{"compound": "ZrSnO4", "space_group": "Cmmm, no. 65", "method": "r2SCAN", "highest phonon frequency [cm-1]": 770, "mean phonon frequency [cm-1]": 367, "Debye temperature of the mean phonon frequency [K]": 704, "widest phonon gap [cm-1]": 0, "zero point energy [meV/atom]": 68.2, "isochoric specific heat at 298 K [J/(g K)]": 0.414}
{"compound": "Nd3RuO7", "space_group": "Amm2, no. 38", "system": "300 K", "method": "r2SCAN", "frequency below which heat is carried in 100 nm grains (50%) [cm-1]": 87, "frequency below which heat is carried in 100 nm grains (90%) [cm-1]": 320}
{"compound": "HgC4N2H4Cl2", "space_group": "C2/m, no. 12", "system": "electron carriers", "method": "r2SCAN + spin-orbit coupling", "Seebeck coefficient at 900 K (doping 1e+18 per cm³) [μV/K]": -710, "Seebeck coefficient at 900 K (doping 1e+19 per cm³) [μV/K]": -512, "Seebeck coefficient at 900 K (doping 1e+20 per cm³) [μV/K]": -315, "Seebeck coefficient at 900 K (doping 1e+21 per cm³) [μV/K]": -129}
{"compound": "Zn8Se7S", "space_group": "F-43m, no. 216", "method": "r2SCAN", "specific heat at 300 K [J/(g K)]": 0.342}